First-principles data

Task: estimate the r2SCAN+U result for Sr2CoO4 in P21/c.
Answer: mean Bader basin volume (Sr) 16.7 Å³, mean Bader basin volume (Co) 8.8 Å³ and mean Bader basin volume (O) 15.5 Å³